Simulation summary

Within SCAN+rVV10, InB4NP4 (R3m) (remark: doubtful: the cell isn't fully relaxed) is found to have a volume per atom of 12.8 Å³/atom. Al₂CuNi (P4/mmm) (+1% isotropic strain within the (001) plane) was studied in r2SCAN meta-GGA, where its volume per atom equals 12.4 Å³/atom.